Calculated properties

Within r2SCAN, F6KNpRb2 (P2_1/c) is found to have a magnetisation of 0.22 T.
La3Sb2Se (Immm) was studied in r²SCAN+rVV10, where its absorption of a small sphere in water (400 to 700 nm) equals 11 μm²/μm³ and its absorption of a small sphere in water (700 to 1350 nm) equals 8.3 μm²/μm³.
Within r2SCAN, O3PdZn (R-3) is found to have a distance to the next valence band of 0.17 eV.
Mg3Pt2Zn (Cmmm) was studied in r2SCAN, where its interband ε2 (0.5 eV) equals 70, its interband ε2 (0.75 eV) equals 76, its interband ε2 (1 eV) equals 48, its interband ε2 (1.25 eV) equals 30, its interband ε2 (1.5 eV) equals 23 and its interband ε2 (2 eV) equals 11.
AgCo2Sn4 (R-3m) was studied in r2SCAN, where its states at Fermi level with spin-orbit coupling equals 0.50 per eV per atom.
Ac3MnO9Zn2 (P-3m1) was studied in r²SCAN+U, where its site moments (Zn) equals 0.09 μB and its site moments (Mn) equals 2.61 μB.
Within r2SCAN, Ca2PtSn3 (Fmmm) is found to have a colour CIELAB (L*) of 76, a colour CIELAB (a*) of -1, a colour CIELAB (b*) of 7 and a colour CIELAB (C*) of 7.
Within r2SCAN, BaLaPd4Sn2 (P-6m2) is found to have a mean Bader basin volume (Ba) of 28.6 Å³, a mean Bader basin volume (La) of 22.4 Å³, a mean Bader basin volume (Pd) of 23.0 Å³ and a mean Bader basin volume (Sn) of 25.5 Å³.